Calculations on Cu4InGa3O8 in P-3m1 (+1% biaxial strain in the (10-10) plane) with PBEsol yield a unit-cell edge length c of 23.24 Å, a calculated density of 6.248 g/cm³, a ⟨d_NN⟩ of 1.901 Å, a smallest first-neighbour distance of oxygen of 1.850 Å, a longest O bond length in the first coordination shell of 2.034 Å and a strain perpendicular to the (10-10) plane of -0.906 %.
With r2SCAN, we obtain for Ta6CN2 in No. 149 ((10-10) plane strained biaxially by +1.6%) a unit-cell edge length c of 5.001 Å, a calculated density of 15.12 g/cm³, a ⟨d_NN⟩ of 2.168 Å, a smallest first-neighbour distance of carbon of 2.172 Å, a longest C bond length in the first coordination shell of 2.204 Å and a strain perpendicular to the (10-10) plane of -1.160 %.
With LDA, we obtain for K2TaNbO6 in No. 123 (+3% [100] uniaxial strain) a unit-cell edge length c of 7.873 Å, a calculated density of 5.897 g/cm³, a ⟨d_NN⟩ of 2.143 Å, a smallest first-neighbour distance of oxygen of 1.968 Å, a longest O bond length in the first coordination shell of 2.036 Å and an average transverse strain of -0.420 %.
Calculations on InGaN2 in No. 156 ((10-10) plane strained biaxially by -1%) with PBEsol yield a unit-cell edge length c of 5.445 Å, a calculated density of 6.666 g/cm³, a ⟨d_NN⟩ of 1.983 Å, a smallest first-neighbour distance of nitrogen of 1.913 Å, a longest N bond length in the first coordination shell of 2.158 Å and a strain perpendicular to the (10-10) plane of 0.814 %.
Calculations on Pb2TiTaO6 in No. 123 (+0.5% [100] uniaxial strain) with PBEsol yield a unit-cell edge length c of 7.976 Å, a calculated density of 9.634 g/cm³, a ⟨d_NN⟩ of 2.134 Å, a smallest first-neighbour distance of lead of 2.690 Å, a longest Pb bond length in the first coordination shell of 2.962 Å and an average transverse strain of -0.125 %.
Calculations on MgZn5O6 in P3m1 (+1.5% biaxial strain in the (10-10) plane) with PBEsol yield a unit-cell edge length c of 15.83 Å, a calculated density of 5.150 g/cm³, a ⟨d_NN⟩ of 1.981 Å, a smallest first-neighbour distance of magnesium of 1.966 Å, a longest Mg bond length in the first coordination shell of 1.996 Å and a strain perpendicular to the (10-10) plane of -1.665 %.
Calculations on ZnHgI4 in No. 115 (-1.6% [100] uniaxial strain) with PBE+D3(BJ) yield a unit-cell edge length c of 12.65 Å, a calculated density of 5.713 g/cm³, a ⟨d_NN⟩ of 2.730 Å, a smallest first-neighbour distance of iodine of 2.637 Å, a longest I bond length in the first coordination shell of 2.820 Å and an average transverse strain of 0.448 %.
Calculations on Ga2BAs3 in No. 156 ((10-10) plane strained biaxially by +1.2%) with PBE yield a unit-cell edge length c of 9.678 Å, a calculated density of 4.958 g/cm³, a ⟨d_NN⟩ of 2.296 Å, a smallest first-neighbour distance of arsenic of 2.094 Å, a longest As bond length in the first coordination shell of 2.516 Å and a strain perpendicular to the (10-10) plane of -0.735 %.